When monoclinic Cu2HfTe3 (C2/m) is calculated with r2SCAN + spin-orbit coupling, the energy separation of the spin-split valence bands is 0.00 meV, the valence-band spin-splitting coefficient α is 0.00 eV Å, the conduction-band spin splitting is 0.00 meV and the spin-splitting strength α in the conduction band is 0.00 eV Å.

We ran r2SCAN + spin-orbit coupling on triclinic C14H8Cl5O3PS (P-1) and found that its energy separation of the spin-split valence bands is 0.00 meV, its valence-band spin-splitting coefficient α is 0.00 eV Å, its conduction-band spin splitting is 0.00 meV and its spin-splitting strength α in the conduction band is 0.00 eV Å.

We ran r2SCAN + spin-orbit coupling on RbGaMo2O8 (P-3m1) and found that its energy separation of the spin-split valence bands is 0.00 meV, its valence-band spin-splitting coefficient α is 0.00 eV Å, its conduction-band spin splitting is 0.00 meV and its spin-splitting strength α in the conduction band is 0.00 eV Å.

When zero-dimensional perovskite Cs4PbBr6 (R-3c) is calculated with r2SCAN + spin-orbit coupling, the energy separation of the spin-split valence bands is 0.00 meV, the valence-band spin-splitting coefficient α is 0.00 eV Å, the conduction-band spin splitting is 0.00 meV and the spin-splitting strength α in the conduction band is 0.00 eV Å.

When monoclinic C10H22N4S2 (P21/c) is calculated with r2SCAN + spin-orbit coupling, the energy separation of the spin-split valence bands is 0.00 meV, the valence-band spin-splitting coefficient α is 0.00 eV Å, the conduction-band spin splitting is 0.00 meV and the spin-splitting strength α in the conduction band is 0.00 eV Å.

We ran r2SCAN + spin-orbit coupling on cubic RhPS (P213) and found that its energy separation of the spin-split valence bands is 18 meV and its conduction-band spin splitting is 26 meV.

When monoclinic CsScP2Se7 (C2) is calculated with r2SCAN + spin-orbit coupling, the energy separation of the spin-split valence bands is 24 meV, the valence-band spin-splitting coefficient α is 0.20 eV Å, the conduction-band spin splitting is 8 meV and the spin-splitting strength α in the conduction band is 0.29 eV Å.

We ran r2SCAN + spin-orbit coupling on tetragonal Cs2KNbPo4 (I-42m) and found that its energy separation of the spin-split valence bands is 13 meV, its valence-band spin-splitting coefficient α is 0.30 eV Å, its conduction-band spin splitting is 5 meV and its spin-splitting strength α in the conduction band is 0.18 eV Å.